First-principles data

PBE predicts that NiFeSr$_2$O$_6$ in P4/mmm has an enthalpy of formation of -1.76 eV/atom.

r²SCAN+rVV10 predicts that WTiLi$_2$O$_6$ in P4/m has a mean atomic volume of 10.5 Å³/atom.